Computed values

α-cristobalite SiO2(101) with 4.9 Q³ silanols/nm², O atom (in C6H20HfN3O3Sn; bonded to Sn and Hf; accepting an H bond from O) of the adsorbed product of the step Hf-O-H* + Sn(NMe2)4 → Hf-O-Sn(NMe2)3* + HNMe2 (earlier: HfCl4 binds at O-H and loses Cl as HCl, then H2O replaces the grafted group's Cl with OH, releasing HCl (three times)), coverage 0.61 × 10¹⁴ cm⁻² by PBEsol ΔSCF on r2SCAN+rVV10 geometries (remark: its lab check passed, but had no case like this; the product may have lower forms) => O 1s binding energy (referenced to the vacuum level of the adsorbate-free surface, calibrated to one measured line) 535.92 eV, O 1s binding energy shift relative to the substrate peak -2.02 eV